Calculated properties

Within LAK with a full core hole on r²SCAN geometries, an O atom (neighbours Ga at 1.80 Å (which has 5 O), Ga at 1.89 Å (6 O), In at 2.14 Å (6 O)) in amorphous In-Ga-O with In:Ga = 1:2 (melt-quench model no. 2, without defects, 1 eV smearing, energy calibration from the experimental ZnO peak position) (remark: such values missed their lab check; a learned potential made the glass) is found to have an onset of the O K-edge absorption (where the cross-section reaches 0.25 Mb) of 532.45 eV, a centroid of the O K-edge absorption (over 528 to 548 eV) of 539.13 eV, a peak energy of the O K-edge absorption (1st of 2 peaks) of 534.8 eV and a peak energy of the O K-edge absorption (2nd of 2 peaks) of 539.3 eV.